{"formula": "Zn3SSeTe", "sg": "P3m1", "case": "(11-20) surface, 8.2 Å film", "xc": "PET-OMAD-S+D3(BJ) (machine-learned potential)", "specific surface energy [J/m2]": 0.57}
{"formula": "trigonal TiHf2N3 (10-10)", "sg": "P-3m1", "case": "5.5 Å thick layer", "xc": "PET-OMAD-S (machine-learned potential)", "specific surface energy [J/m2]": 2.86}
{"formula": "rhombohedral PtNi (11-20)", "sg": "R-3m", "case": "4.0 Å thick layer", "xc": "PBEsol", "specific surface energy [J/m2]": 2.43}
{"formula": "CoNiCu", "sg": "I4mm", "case": "(110) surface, 8.7 Å film", "xc": "PBE", "remark": "doubtful: it includes the strain energy of another functional's geometry", "specific surface energy [J/m2]": 2.33}
{"formula": "scotlandite (lead(II) sulfite)", "case": "(0 1 0) slab, 8.0 Å thick layer", "xc": "r2SCAN+rVV10", "remark": "doubtful: it includes the strain energy of another functional's geometry", "specific surface energy [J/m2]": 0.64}
{"formula": "tetragonal ordered AlP0.2As0.8 (1 0 0)", "sg": "I-4m2", "case": "8.0 Å thick layer", "xc": "PET-MAD-S 1.6 (machine-learned potential)", "specific surface energy [J/m2]": 0.86}
{"formula": "rutile MnF2", "sg": "P42/mnm", "case": "(001) surface, 6.6 Å film", "xc": "PBEsol", "remark": "not the ground state", "specific surface energy [J/m2]": 0.55}
{"formula": "hexagonal VAlC2 (10-10)", "sg": "P6_3mc", "case": "5.7 Å thick layer", "xc": "MACE-MPA-0 (machine-learned potential)", "specific surface energy [J/m2]": 1.54}
{"formula": "hexagonal titanium(II) oxide (10-10)", "sg": "P-62m", "case": "7.1 Å thick layer", "xc": "PBE", "remark": "doubtful: it includes the strain energy of another functional's geometry", "specific surface energy [J/m2]": 1.96}
{"formula": "tetragonal SnMg2SiN4 (1 0 0)", "sg": "I-4", "case": "11.8 Å thick layer", "xc": "PET-MAD-S 1.6 (machine-learned potential)", "specific surface energy [J/m2]": 3.14}
{"formula": "tetragonal GaIn2P3 (1 0 0)", "sg": "I-4m2", "case": "6.1 Å thick layer", "xc": "PBE", "specific surface energy [J/m2]": 0.66}
{"formula": "rocksalt aluminium nitride (1 1 0)", "case": "12.9 Å thick layer", "xc": "r2SCAN", "remark": "doubtful: it includes the strain energy of another functional's geometry", "specific surface energy [J/m2]": 3.51}